Computed values

Hg₄ZnSe₂Te₃ in No. 160 by AM05+U -> volume 31 Å³ per atom
Al₄PAs₃ in No. 115 by PET-OMAD-S (machine-learned potential) -> bulk modulus 71 GPa
ScPt₅Si in No. 123 by rev-vdW-DF2 -> calculated band gap 0.0 eV
SrMg₂PtPb in No. 107 by HSE06 -> lowest optical phonon at the zone centre (negative if imaginary) 56.97 cm⁻¹
BeZnTe₂ in No. 8 by HSE06 -> formation energy -0.5 eV per atom
NaAgBr₆ in No. 148 by PBEsol -> formation energy -0.4 eV per atom
Ba₂MgInZn₂Ga₄ in No. 21 by HSE06 -> density of states within about 0.4 eV of the Fermi level 0.336 states/eV per atom, shear modulus (Hill average) 37.55 GPa, Young's modulus (Hill average) 88.51 GPa, highest zone-centre vibration of the computed cell 233.8 cm⁻¹, energy of mixing from BaMgZnGa2 and BaInZnGa2 in the I-4m2 structure -11.97 meV/atom, Poisson's ratio (Hill average) 0.179
MgZn5Te2Se4 in Cm by PBEsol -> formation energy -0.6 eV per atom
CO2 in P42/mnm by PBEsol+D3 -> calculated band gap 6.6 eV
LiScSTe in No. 156 by HSE06 -> calculated band gap 1.8 eV
Li4CuNBrCl in Imm2, -0.5% biaxial strain in the (010) plane by WC -> volume 16 Å³ per atom
Ca₂Cu₃Ga in No. 8 by r2SCAN+SOC -> density of states within about 0.2 eV of the Fermi level 0.525 states/eV per atom
RbBeCl₃ in No. 36, +2.4% axial strain in the [001] direction by PBEsol -> static dielectric constant 6
CuGe2P3 in Imm2 by AM05 -> formation energy -0.1 eV per atom
chalcopyrite CuGaS₂, under biaxial strain of +1.5% in the (001) plane by LDA -> calculated smallest direct gap 0.642 eV [experiment: unstrained CuGaS2 (chalcopyrite, I-42d): band gap = 2.5 eV (298 K, direct)]
Mg₅S₃Se₂ in No. 8, under biaxial strain of +2.4% in the (001) plane by DD-PBE0 -> calculated smallest direct gap 4.514 eV
Hf₂Ti₂Ru in No. 166 by HISS (remark: without LO-TO splitting) -> highest zone-center phonon frequency 279 cm⁻¹
Mn₂FeSn in No. 216 by LDA (VWN) -> calculated band gap 0.0 eV
orthorhombic LaYO3 in Pnma, -1.2% biaxial strain in the (001) plane by r2SCAN -> static dielectric constant 45 [experiment: LaYO3 (Pnma): static permittivity = 29 (film, La2O3 and Y2O3 combined 1:1)]
HgGaSeI in No. 156 by AFQMC -> cohesive energy 2.323 eV/atom
MoZnInF₆ in No. 149 by r2SCAN+rVV10 -> net magnetic moment 0.3 μB per atom
Ta₂NbWSe₆ in No. 146 by PBEsol -> density 9.367 g/cm³, mean distance to the nearest neighbour 2.545 Å, lattice constant a 5.995 Å, lattice constant c 19.01 Å, mean distance from the Se site to its 4 nearest neighbours 2.568 Å
CsCaLaBr₆ in No. 149 by r2SCAN -> lowest optical phonon at the zone centre (negative if imaginary) 20.12 cm⁻¹, mean electronic relative permittivity 2.631, long-wavelength refractive index (mean over directions) 1.622, birefringence (extraordinary less ordinary index) -0.067
Ba2Al3GaO8 in P1 by HSE06 -> volume 15 Å³ per atom